Computed values

At the DFT-r2SCAN level, K2HgSiTe4 (space group I-42m) (+0.75% uniaxial strain along [001]) shows a strain energy per atom of 0.284 meV atom⁻¹ and a uniaxial stress σ (positive in tension) of 0.383 GPa.

According to MACE-MPA-0 (machine-learned potential), KIrSe2 (space group R-3m, #166) (on the lattice of KIrS2) has a Voigt–Reuss–Hill shear modulus of 34.97 GPa, an isotropic Young's modulus in the Voigt–Reuss–Hill (VRH) scheme of 94.04 GPa, a C11 of 185.0 GPa, a C12 of 90.55 GPa, a C13 of 76.09 GPa and a C33 of 103.9 GPa.

According to DFT-PBEsol, Cs3RbNa2BiAs (space group P3m1) has a volume per atom of 41.5 Å³/atom.

According to DFT-HSE06, CoRh4 (space group I4/m, #87) has a minimum optical phonon frequency ω_min at the Γ point (imaginary modes negative) of 141.2 cm^-1.

At the DFT-r2SCAN level, Cd3Zn3S2Se4 (space group Pm, #6) shows a calculated direct gap Eg,dir of 1.226 eV.

According to TASK, Zn2Cd3SSe4 (space group Imm2) has a calculated direct gap Eg,dir of 2.377 eV.

At the DFT-r2SCAN level, W3MoO12 (space group Pmm2, #25) (-1% biaxial strain in the (010) plane) shows a maximum distance from Mo to its first-shell neighbors of 1.890 Å and an out-of-plane strain normal to (010) of 0.823 %.

According to DFT-HSE06, ScV2 (space group P6/mmm, #191) (+2% biaxial strain in the (0001) plane) has a calculated bandgap energy of 0.00 eV.